DFT results

RPBE at r2SCAN's lattice predicts that the nitrogen-beryllium pair (N(P)–Be(In)) in indium phosphide (charge +2, Cs symmetry) has a length of the Be–N bond at the defect center in a supercell of 64 lattice sites with single-k-point sampling of 1.560 angstrom.